Simulation summary

MoPtAg2Te6 [#143]
functional: r2SCAN+rVV10
formation enthalpy: -0.21 eV atom⁻¹